Computed values

| compound | symmetry | theory | formation energy per atom [eV per atom] |
|---|---|---|---|
| Th5La2O13 | R3m | DFT (r2SCAN) | -4.03 |
| In5FeCa | P4/mmm | DFT (r2SCAN) | -0.20 |